Simulation summary

Ga₂Pt₃ [R-3] by r²SCAN -> intrinsic resistivity at 300 K 22 μΩ-cm
Be₂CoNi [Fm-3m] by r²SCAN -> intrinsic resistivity at 300 K 3 μΩ-cm
Al₂Au₂Nd [P4/nmm] by r²SCAN -> intrinsic resistivity at 300 K 21 μΩ-cm
CoGe₂Y [Cmcm] by r²SCAN -> intrinsic resistivity at 300 K 21 μΩ-cm
SbSn₄ [R-3m] by r²SCAN -> intrinsic resistivity at 300 K 19 μΩ-cm
B₂CHf₂ [R-3m] by r²SCAN -> intrinsic resistivity at 300 K 7 μΩ-cm
C₃Nb₂Zr [I4/mmm] by r²SCAN -> intrinsic resistivity at 300 K 31 μΩ-cm
ScSe [P63/mmc] by PBEsol -> intrinsic resistivity at 300 K 53 μΩ-cm
CaCu5-type Cu₅Y by PBEsol -> intrinsic resistivity at 300 K 10 μΩ-cm
Ga₂LiPd [Fm-3m] by PBEsol -> intrinsic resistivity at 300 K 10 μΩ-cm
Li₄Pt [I4/m] by r²SCAN -> intrinsic resistivity at 300 K 13 μΩ-cm
GaNi₃Te₂ [P6₃/mmc] by PBEsol -> intrinsic resistivity at 300 K 23 μΩ-cm
NbMo2 [I4/mmm] by PBEsol -> intrinsic resistivity at 300 K 5 μΩ-cm
H₂NSc₂ [P-3m1] by r²SCAN -> intrinsic resistivity at 300 K 26 μΩ-cm
DyIr₃Mg₂ [P-3m1] by r²SCAN -> intrinsic resistivity at 300 K 5 μΩ-cm
N₃Sc₂Zr [Immm] by PBEsol -> intrinsic resistivity at 300 K 10 μΩ-cm
AlC₂Hf₄ [Cmcm] by r²SCAN -> intrinsic resistivity at 300 K 33 μΩ-cm
YRh3Ga2 [Imma] by r²SCAN -> intrinsic resistivity at 300 K 21 μΩ-cm
Al₉Ga₃Sc₂SiZn [Pmmm] by r²SCAN -> intrinsic resistivity at 300 K 13 μΩ-cm
Al₂CaGe₂Zn₂ [P-3m1] by PBEsol -> intrinsic resistivity at 300 K 23 μΩ-cm